With optB88-vdW on rev-vdW-DF2 geometries, we obtain for an ordered monolayer of the thiol C18H38S (R-SH → RS* + ½ H2, R = octadecyl) on bare Cu(100) surface (surface density 4.51 molecules per nm², 2 in each cell) (remark: not checked against measurements; without the metal adatoms that real thiolates bind) an average reaction energy per adsorbate (uncoated surface and gas as reference, negative = favourable) of -3.46 eV.